Compound  Case  Functional  Remark  Result
(2×2)-O/Ru(0001) (0.25 ML, hcp hollow)  C atom (bonded to 3 H and Al; one of 2 alike) of intact adsorbed AlMe2(OiPr), adsorbed at an areal density of 0.99/nm²  r2SCAN ΔSCF on r2SCAN+rVV10 geometries  not checked against measurements  C 1s core-level shift (CLS) with respect to carbon bonded to 3 H and one Al in the free dimethylaluminium isopropoxide molecule, after adding the work function of the surface without the adsorbate -1.70 eV; initial-state part of the C 1s shift (relative to C bonded to 3 H and Al in gaseous AlMe2(OiPr), after adding the adsorbate-free surface's work function) -0.04 eV; final-state (screening) part of the C 1s shift (relative to C bonded to 3 H and Al in gaseous AlMe2(OiPr), after adding the adsorbate-free surface's work function) -1.66 eV
(101) face of alpha-cristobalite SiO2 carrying 4.9 hydroxyls per square nanometre as single silanols  C atom (in C4H14N3Sn; bonded to 3 H and N; one of 4 alike) of the adsorbed product of the step O-Sn(NMe2)3* + NH3 → O-Sn(NH2)(NMe2)2* + HNMe2 (earlier: Sn(NMe2)4 binds at O-H and loses NMe2 as HNMe2), adsorbed at an areal density of 0.61/nm²  PBEsol ΔSCF on r2SCAN+rVV10 geometries  its lab check passed, but had no case like this; the product may have lower forms  C 1s core-electron binding energy (CEBE) from the adsorbate-free substrate's vacuum level on a scale anchored to one measured line 291.29 eV
tetragonal (P42/nmc) HfO2 with V on 12.5% of the cation sites and compensating vacancies on 3.12% of the cation sites  stress-free, one quasi-random Hf27V4O64 cell  r2SCAN+rVV10  not checked against measurements; the tetragonal cell is distorted, and is tetragonal only on average  Hill-averaged bulk modulus 182 GPa; GH 58 GPa
gas-phase ion-pair formation e⁻ + ZnMe(iBu) → Zn(iBu)⁺ + CH3⁻ + e⁻  -  ωB97M-V//ωB97X-D3(BJ)  not checked against measurements  thermochemical threshold at 0 K 9.82 eV
(110) face of bare tungsten  ordered monolayer of the phosphonic acid C2H7O3P (R-PO(OH)2 → RPO3H* + ½ H2, R = ethyl), surface density 4.04 molecules per nm², 2 in each cell  rev-vdW-DF2  not checked against measurements  monolayer formation energy per molecule from the uncoated substrate and the vapor (negative values favorable) -2.83 eV; areal reaction energy ΔE/A (uncoated surface and gas as reference, ΔE < 0 favorable) -11.4 eV/nm²; φ (uncoated substrate) 5.08 eV
amorphous indium-gallium oxide (1:2 In:Ga)  Ga atom (bonded to 5 O at 1.85 to 2.02 Å), pristine structure from quench run 1  r2SCAN with semicore states  such values missed their lab check; a learned potential made the glass; the sign means little, as η is near 1  C_Q(⁷¹Ga) 11.5 MHz
gaseous SeF5⁺  singlet, cation of: selenium pentafluoride  ωB97X-D3(BJ)  -  shortest Se–F bond length (central atom to ligand) 1.642 Å; largest Se–F separation between centre and ligand 1.662 Å; smallest F–Se–F bond angle 90 deg; θ_max(F–Se–F) 180 deg
dissociation of Ta(NH)Br4* into TaNBr4* and H* on N-terminated ε-TaN(10-11)  -  optB88-vdW//rev-vdW-DF2  the same calculation in rev-vdW-DF2 missed its lab check  ETS − EIS, with the adsorbed reactant as initial state 1.01 eV
rutile TiO2  (001) film clamped to the lattice of RhO2, space group P42/mnm  DD-PBE0 on r2SCAN+rVV10 geometries  not checked against measurements  calculated electronic band gap 3.0 eV
m-zirconium oxide  Al_Zr, charge 0, spin 1/2, about C1 symmetry, nucleus: O with 3 Zr at 2.05 to 2.20 Å, 2.77 Å from the atom with the most spin  PBEsol on HSE06 geometries  a lower, rearranged state exists  isotropic ¹⁷O HFCC -6.16 MHz; ¹⁷O anisotropic HFCC A_aniso (A∥ = A_iso + 2A_aniso) -10.5 MHz; net spin within the atom's Voronoi cell 0.067 electrons
thermal ALD of Mo on Mo(110) using MoO2Cl2 and (CH3)2NNH2  doses: 10 Pa for 2 s then 100 Pa for 10 s, with 5 s purges  a mean-field microkinetic model on optB88-vdW//rev-vdW-DF2 (worse than guessing on published processes)  this model missed its lab check; saturation is unsure, as dense layers rebuild the surface; no growth of Mo, with solid MoO2 favoured; that may be false, as this functional puts deposition too far uphill  net Mo deposition per ALD cycle at 200 °C 0.00 atoms/nm²; net Mo deposition per ALD cycle at 300 °C 0.00 atoms/nm²; net Mo deposition per ALD cycle at 400 °C 0.00 atoms/nm²
wurtzite GaN with Y on 16.7% of the cation sites  (0001) film at +1% biaxial strain, one quasi-random Ga40Y8N48 cell  HSE06 on r2SCAN+rVV10 geometries  this method missed its lab check  calculated electronic band gap (counting any defect levels) 3.0 eV